Calculated properties

## U3Fe2Si7 (P2/m, no. 10), La substituting for U (next to 2 Fe and 12 Si), 1 in 6
DFT-PBEsol results
lattice constant a: 3.973 Å
lattice constant b: 3.983 Å
lattice constant c: 12.32 Å
mean distance from the doped site to its 14 nearest neighbours: 2.941 Å
change in volume per atom: 2.355 %